First-principles data

With r²SCAN, we obtain for the (010) surface of FeNi5 (Cmmm) (10.4 Å film) (remark: doubtful) a spin polarization near the Fermi level of -76.41 %. With r2SCAN+rVV10, we obtain for the tetragonal CoNi2Cu2Al5 (110) surface (P4mm) (8.2 Å film) (remark: doubtful) a spin polarization near the Fermi level of 1.94 %. With r2SCAN+rVV10, we obtain for the point defect Mn(Fe) (site 2 of 4) in hexagonal Fe7Co (P-6m2) (3.57% Mn) a spin polarization near the Fermi level of -74.81 %, a net spin magnetisation per cell of 86.97 μB and a maximum spin magnetic moment on a single atom of 3.564 μB. Calculations on the point defect Fe(Rh) in hexagonal WRh3 (P6_3/mmc) (1 in 18) with HSE06 yield a spin polarization near the Fermi level of -3.77 %, a net spin magnetisation per cell of 5.317 μB and a maximum spin magnetic moment on a single atom of 3.006 μB. Calculations on TiBr2I (Ama2) with r2SCAN+D3(BJ) (remark: doubtful) yield a spin polarization near the Fermi level of 25.34 %. Calculations on the (111) surface of HoIn3 (Pm-3m) (5.3 Å film) with PBEsol yield a spin polarization near the Fermi level of -76.63 % and a maximum spin magnetic moment on a single atom of 3.463 μB. With PBEsol, we obtain for the tetragonal FePdP (100) surface (P4/nmm) (7.2 Å film) (remark: doubtful) a spin polarization near the Fermi level of -20.52 %. Calculations on the hexagonal elemental iron (10-10) surface (P6/mmm) (7.8 Å film) with r²SCAN (remark: doubtful) yield a spin polarization near the Fermi level of -68.14 %. Calculations on Ni substituting for Co (8-fold site) in Co4Ga3Ge (P4/mmm) (1 in 16) with r²SCAN (remark: doubtful: the average over energy may be far from the value at the Fermi level itself, and can even change the other way) yield a spin polarization near the Fermi level of 17.03 %. With HSE06, we obtain for the point defect Mn(Ag) in tetragonal SrAgO2 (P4/mmm) (1 in 8) a spin polarization near the Fermi level of -2.52 %, a net spin magnetisation per cell of 3.63 μB and a maximum spin magnetic moment on a single atom of 3.355 μB. With PBEsol, we obtain for the point defect Fe(Pt) in tetragonal Y2Pt2Sn (P4/mbm) (1 in 12) a spin polarization near the Fermi level of -13.02 %. Calculations on the (0001) surface of Co3Pd (P63/mmc) (8.2 Å film) with PBEsol (remark: doubtful) yield a spin polarization near the Fermi level of -61.51 %. With rVV10, we obtain for a freestanding sheet of rhombohedral GeTiTe3 (R-3) (1 layer) (remark: doubtful) a spin polarization near the Fermi level of 59.53 %. With r²SCAN, we obtain for the point defect As(Pt) in L12 PtNi3 (Pm-3m) (1 in 8) (remark: doubtful: the average over energy may be far from the value at the Fermi level itself, and can even change the other way) a spin polarization near the Fermi level of -68.79 %. Calculations on the trigonal TaCrGaC (11-20) surface (P-3m1) (7.5 Å film) with r²SCAN (remark: doubtful: differences from other cells or methods may come from unequal k-meshes, smearings or other settings) yield a spin polarization near the Fermi level of 20.44 % and a maximum spin magnetic moment on a single atom of 2.645 μB. With r²SCAN, we obtain for a neutral Ag antisite on the Ce site in CeAgAs2 (P4/nmm) (32-atom simulation cell) a spin polarization near the Fermi level of 16.49 %, a net spin magnetisation per cell of 1.759 μB and a maximum spin magnetic moment on a single atom of 0.546 μB. Calculations on the tetragonal RuCo2CuAl4 (100) surface (I4/mmm) (3.9 Å film) with HSE03 yield a spin polarization near the Fermi level of 22.15 % and a maximum spin magnetic moment on a single atom of 1.810 μB. Calculations on Ge substituting for Ga (14-fold site) in MnCo4Ga3 (R-3m) (1 in 12) with r²SCAN (remark: doubtful: the average over energy may be far from the value at the Fermi level itself, and can even change the other way) yield a spin polarization near the Fermi level of 15.14 %. Calculations on the point defect In(Ni) in cubic nickel monoxide (1 in 16) with PBEsol (remark: not the ground state; doubtful) yield a spin polarization near the Fermi level of -23.31 %. With r²SCAN, we obtain for the point defect Fe(V) (site 2 of 2) in hexagonal V2Ir3Pt3 (P-6m2) (1 in 6) a spin polarization near the Fermi level of 17.59 %, a net spin magnetisation per cell of 6.169 μB and a maximum spin magnetic moment on a single atom of 3.430 μB. Calculations on the tetragonal Hf3Cr2N5 (110) surface (I4/mmm) (8.8 Å film) with r2SCAN+rVV10 (remark: doubtful) yield a spin polarization near the Fermi level of 9.45 %. Calculations on a neutral Hf vacancy (site 2 of 2) in Hf3TaFe4 (P4/mmm) (32-atom cell) with PBEsol (remark: doubtful: the cells may be in different spin or electronic states, so their differences needn't come from the stated change) yield a spin polarization near the Fermi level of 4.73 % and a net spin magnetisation per cell of 0.321 μB. With HISS, we obtain for the (001) surface of FeZn2 (Cmcm) (10.5 Å film) (remark: doubtful) a spin polarization near the Fermi level of -17.55 %. With PBEsol, we obtain for cubic PdNi7 (Fm-3m) (remark: doubtful: the average over energy may be far from the value at the Fermi level itself, and can even change the other way) a spin polarization near the Fermi level of -63.56 %.